DFT results

1. CoCsCl₄ (F222): r2SCAN+U density 2.29 g/cm³, energy above competing phases 105 meV/atom
2. PbScO₄B (P2₁/m): r2SCAN density 6.02 g/cm³, cohesive energy 6.17 eV/atom
3. Re3S2I2Br3 (I4): PBE density 5.06 g/cm³, energy above competing phases 6 meV/atom, cohesive energy 4.09 eV/atom
4. TlSbTe2 (R-3m): r2SCAN+rVV10 density 7.25 g/cm³, energy above competing phases -24 meV/atom, cohesive energy 2.78 eV/atom [expt.: density = 7.26 g/cm³]
5. thortveitite-type Mn₂P₂O₇ (C2/m): r2SCAN+U+rVV10 density 3.75 g/cm³ [expt.: density = 3.71 g/cm³]
6. Lu₂B₃C₃ (Pmc2₁), NM calculation: r2SCAN density 8.85 g/cm³, cohesive energy 6.72 eV/atom, states at Fermi level 0.16 per eV per atom
7. PtKCsP₂ (Pmma): r2SCAN density 4.56 g/cm³, energy above competing phases 50 meV/atom, cohesive energy 3.44 eV/atom
8. La2InSe4Cl (C2/m): r2SCAN+rVV10 density 5.97 g/cm³, energy above competing phases 44 meV/atom, cohesive energy 4.78 eV/atom
9. IrHf₂Ge (Pmmn): PBE density 13.88 g/cm³, cohesive energy 6.79 eV/atom, states at Fermi level 0.57 per eV per atom
10. Sc₂CS (R-3m): r2SCAN+rVV10 density 3.67 g/cm³, energy above competing phases -63 meV/atom, cohesive energy 6.39 eV/atom
11. TaMn₂RbS₄ (Cm): r2SCAN+rVV10 density 3.68 g/cm³, energy above competing phases 262 meV/atom, cohesive energy 4.57 eV/atom
12. Ga₂Mn (Cmmm): r2SCAN+rVV10 density 7.27 g/cm³, cohesive energy 3.31 eV/atom, states at Fermi level 0.318 per eV per atom
13. Be₂Au₂Y (I4/mmm), NM calculation: PBE density 9.88 g/cm³, cohesive energy 4.00 eV/atom, states at Fermi level 0.59 per eV per atom
14. Fe₄Sr₃TlO₁₂ (Amm2): r2SCAN+U density 6.03 g/cm³, energy above competing phases 78 meV/atom, states at Fermi level 0.12 per eV per atom
15. Ag₄KF₃ (P-3m1): r2SCAN density 5.96 g/cm³, energy above competing phases 60 meV/atom, cohesive energy 3.18 eV/atom, states at Fermi level 0.10 per eV per atom
16. CoTi₂Sc (Cmcm): PBE density 4.84 g/cm³, cohesive energy 5.11 eV/atom, states at Fermi level 1.39 per eV per atom